Computed values

## α-cadmium indium selenide
LDA results
mean electron effective mass: 0.10 m_e
measured: electron mass = 0.15 m_e (α, 300 K, thermoelectric power)

## Pb4S3Te (Cm)
LDA results
remark: doubtful
mean electron effective mass: 0.45 m_e

## WS2 (P63/mmc)
LDA results
mean electron effective mass: 0.49 m_e

## gamma-silicon nitride
GGA-PBEsol results
mean electron effective mass: 0.38 m_e
measured: Si3N4 (amorphous): electron mass = 0.5 m_e (film, approximate value)

## SnGeSi2O8 (Pmmm)
optB86b-vdW results
mean electron effective mass: 0.31 m_e

## ordered Ge0.2Si0.8C (I-4, #82), -3% axial strain along [110] at fixed cross-section
LDA results
mean electron effective mass: 0.29 m_e

## sodium oxide (Pnma, #62), +3% uniaxial strain parallel to [100]
LDA results
mean electron effective mass: 0.27 m_e

## InGa3Se2S2 (P3m1)
PBE+D3(BJ) results
mean electron effective mass: 0.14 m_e

## ordered Ga1.5Al0.5O3 (Cm, #8), +2% uniaxial strain parallel to [010]
GLLB-SC results
mean electron effective mass: 0.33 m_e

## InYB2N4 (Cm, #8)
vdW-DF2 results
mean electron effective mass: 0.47 m_e

## AlGa3P3As (Cm, #8), (001) biaxial strain, ε = -1.5%
r²SCAN results
remark: doubtful
mean electron effective mass: 0.17 m_e

## InSc2N3 (P-3m1, #164), (10-10) biaxial strain, ε = +1%
r²SCAN results
remark: doubtful
mean electron effective mass: 0.57 m_e